Simulation summary

formula  symmetry  theory  result
9R sodium  -  r²SCAN  colour CIELAB (L*) 98; colour CIELAB (a*) 0.00; colour CIELAB (b*) 1; colour CIELAB (C*) 1
Zr4IrPd  Cmmm  r²SCAN  states at the Fermi level 0.59 per eV per atom
Cu2Al2SeS3  C2  r²SCAN  electron density of states mass 0.27 m_e; effective density of conduction states at 300 K 3.4e+18 per cm³; distance to the next conduction band 0.24 eV; hole mass 1.2 m_e; hole density of states mass 1.3 m_e; effective density of valence states at 300 K 3.6e+19 per cm³
CrHfN2 (chromium hafnium nitride)  R-3m  r²SCAN  magnetisation 0.59 T; spin polarisation at Fermi level -65 %
Sr2CoInO5 (strontium cobalt indium oxide)  Cmc2_1  r2SCAN+U  mean Bader charge (Sr) 1.59 e; mean Bader charge (Co) 1.59 e; mean Bader charge (In) 1.85 e; mean Bader charge (O) -1.33 e
NaSc(SO4)2  C2/m  r²SCAN  energy above hull 1 meV/atom; cohesive energy 4.98 eV/atom; density 2.75 g/cm³
Y2PtGe2 (yttrium platinum germanide)  P4/mbm  r²SCAN  volume 20 Å³ per atom
C3H10BaNO9P3  P-1  r2SCAN+rVV10  formation energy -1.3 eV per atom